DFT results

Au2Sn [I4/mmm], (001) surface, 12.7 Å film
functional: hybrid DFT (HSE06)
calculated electronic band gap: 0.0 eV

Ta4Ir(100) surface [#87], 10.7-Å-thick slab
functional: BEEF-vdW
remark: doubtful: it includes the strain energy of another functional's geometry
specific surface energy: 2.8 J m⁻²